Ga7P5As2 [R3m], at the lattice parameters of Al7P5As2 | GGA-PBEsol (remark: doubtful) | one-third of the trace of the high-frequency dielectric tensor: 11.58 | long-wavelength index of refraction (isotropic average): 3.403